Calculated properties

At the PET-OMAD-S (machine-learned potential) level, BaSrSn₂Te₄ (space group P2/m) shows an enthalpy of formation of -1.0 eV atom⁻¹. At the MS2 level, RbCuSe (space group P-6m2) (remark: doubtful: it includes the strain energy of another functional's geometry) shows an enthalpy of formation of -0.6 eV atom⁻¹. At the LDA level, Ni3Ga2Ge (space group P-3m1) shows an enthalpy of formation of -0.3 eV atom⁻¹. At the WC level, Ba₃Bi₂O₅Se (space group P4/mmm) (remark: doubtful: it includes the strain energy of another functional's geometry) shows an enthalpy of formation of -1.9 eV atom⁻¹.